Simulation summary

Al(OH)⁺ + Cl + 2e⁻ channel in electron ionization of gaseous AlCl(OH) by CCSD(T)//ωB97X-D3(BJ) (remark: not checked against measurements) → Eth (thermochemical, 0 K) 11.92 eV